crystal & symmetry & system & theory & ωE (stiffest axis, all other atoms clamped) [cm-1] & Einstein wavenumber along the intermediate principal axis (all other atoms fixed) [cm-1] & single-atom vibrational frequency in the softest direction with all other atoms frozen [cm-1] \\
\hline
4H-SiC & - & defect pair of vanadium at the Si position and a H interstitial defect, 4H polytype, charge 0, Cs symmetry, atom: the defect's H, with 1 C and 1 V as neighbours & r2SCAN & 2744 & 1262 & 569 \\
Si-I & - & In_{Si}-N_{Si} associate, charge 0, C3v symmetry, atom: the defect's N, with 3 Si and 1 In as neighbours & r2SCAN & 512 & 507 & 373 \\
o-HfO2 & Pca21 & F_{O}-H_{i} associate, charge 0, at a 3-fold site of O, C1 symmetry, atom: the defect's H, with 2 Hf, 1 F and 4 O as neighbours & r2SCAN & 1580 & 1225 & 1039 \\
β-Si3N4 & - & C_{N}-V_{N} associate, charge 0, Cs symmetry, atom: the defect's C, with 3 Si as neighbours & r2SCAN & 1091 & 930 & 400 \\